CrVO4-type VPO4 (Cmcm), temperature: 600; Boltzmann equation in the hybrid HSE06; mean relative phonon linewidth at 600 K (BTE, HSE06): 2.06 %; coherence fraction κC/κL at 600 K (HSE06, BTE): 4.49 %
ThBa6O8 (Fm-3m); Boltzmann equation in the hybrid HSE06; mean relative phonon linewidth at 600 K (BTE, HSE06): 21.33 %